According to PBE0-D3(BJ)//ωB97X-D3(BJ), the gas-phase DEA channel In(OH)₂ + e⁻ → In(OH)⁻ + OH (remark: not checked against measurements) has a thermochemical threshold at 0 K of 1.57 eV. At the HSE06 on r2SCAN geometries level, an O atom (bonded to 1 In, 1 Ga and 1 Zn; 3.64 Å from the defect) at an O vacancy (charge 0; the missing O was bonded to 3 In; nearest metals In at 1.8 Å, In at 2.3 Å, In at 2.3 Å, Ga at 3.6 Å and Zn at 3.6 Å) in amorphous InGaZnO4 of low density (5.53 g/cm³) (remark: such values missed their lab check; a learned potential made the glass) shows a ¹⁷O NMR quadrupolar coupling parameter C_Q of -4.49 MHz. At the ωB97M-V//ωB97X-D3(BJ) level, the ZrCl₂ + O channel of gas-phase ZrOCl₂ dissociation (remark: not checked against measurements) shows a bond cleavage energy at 0 K of 7.55 eV. According to ωB97M-V//ωB97X-D3(BJ), the Te(SH) + H⁺ + 2e⁻ channel in the electron ionization of gas-phase TeH(SH) (remark: not checked against measurements) has a thermochemical threshold at 0 K of 16.01 eV. According to a collision-limit estimate on ωB97M-V//PBE0-D3(BJ), the gas-phase reaction RhCp(CO)(CNMe) → RhCp(CNMe) + CO (CNMe: methyl isocyanide) (remark: not checked against measurements; a ground state's spin is unsure) has a maximum possible log10 k∞ at 200 °C, k∞ in s⁻¹ of -5.8, a maximum possible log10 k∞ at 300 °C, k∞ in s⁻¹ of -1.6 and a maximum possible log10 k∞ at 400 °C, k∞ in s⁻¹ of 1.4. At the rev-vdW-DF2 level, Hf(NH3)F adsorbed on Hf/N-terminated HfN(100) (remark: the program warned about an electronic state) shows a minimum bond length from adsorbed-species hafnium to surface nitrogen of 2.12 Å, a shortest bond from adsorbate Hf to surface Hf of 3.12 Å, a minimum bond length from adsorbed-species fluorine to surface hafnium of 2.23 Å, an internal Hf-F bond length of the adsorbate of 2.05 Å, an internal Hf-N bond length of the adsorbate of 2.32 Å and an internal N-H bond length of the adsorbate of 1.03 Å. At the transition-state theory on rev-vdW-DF2//r2SCAN+rVV10 level, dichlorobis(cyclopentadienyl)hafnium adsorbed on β-Si₃N₄(0001) with 6.0 OH/nm² and 6.0 NH/nm² (1.50 nm² periodic slab model) (remark: not checked against measurements; the slab has a lower form) shows an activation energy for molecular desorption from the Arrhenius equation at 250 °C of 0.53 eV, a base-10 logarithm of the rate constant for desorption of the intact molecule in s⁻¹ at 150 °C of 11.4 and a base-10 logarithm of the rate constant for desorption of the intact molecule in s⁻¹ at 250 °C of 12.6. At the r2SCAN-D4//PBE0-D3(BJ) level, the gas-phase reaction Co(acac)2 → Co(acac) + acac (acac: acetylacetonate) (remark: not checked against measurements) shows a Δ_rH(298 K) of 434.1 kJ/mol.